First-principles data

ZrSnCl₆ [P31c, trigonal] was studied in DFT (r2SCAN), where its formation energy from the elements equals -1.75 eV/atom.
Sr4MnO5 [I4/m] was studied in r2SCAN+U, where its formation energy from the elements equals -2.76 eV/atom.
Na₅Co₂F₁₂ [R3, rhombohedral] was studied in r2SCAN+U, where its formation energy from the elements equals -2.54 eV/atom.
Within HSE06+D3, AgHgTeI [Pmma, orthorhombic] is found to have a formation energy from the elements of -0.22 eV/atom.